BaYCuSe3 [P21/m]
functional: r²SCAN+rVV10
VB1–VB2 splitting: 0.14 eV

ordered Cs$_{0.4}$K$_{0.6}$H [C2/m]
functional: r²SCAN+rVV10
VB1–VB2 splitting: 0.17 eV

As$_2$S$_5$ [Fdd2]
functional: r²SCAN+rVV10
VB1–VB2 splitting: 0.00 eV

I$_6$SnTh [P-31c]
functional: r²SCAN+rVV10
VB1–VB2 splitting: 0.63 eV

SrAgSCl [R-3m]
functional: r²SCAN+rVV10
VB1–VB2 splitting: 0.00 eV

Li2CeS3 [C2/m]
functional: r2SCAN
VB1–VB2 splitting: 0.00 eV

Rb2ThSnTe4 [P2/m]
functional: r²SCAN+rVV10
VB1–VB2 splitting: 0.65 eV

CeN$_4$ThTi [Cmcm]
functional: r2SCAN
VB1–VB2 splitting: 0.00 eV

As$_2$BaSn [I-42d]
functional: r²SCAN+rVV10
VB1–VB2 splitting: 1.33 eV

Au$_3$CsSe$_2$ [P-3m1]
functional: r²SCAN+rVV10
VB1–VB2 splitting: 0.00 eV

Cl$_6$GePbRb$_2$ [P1]
functional: r²SCAN+rVV10
VB1–VB2 splitting: 2.29 eV

ordered Mg$_{0.5}$Cd$_{0.5}$S [P1]
functional: r2SCAN
VB1–VB2 splitting: 0.02 eV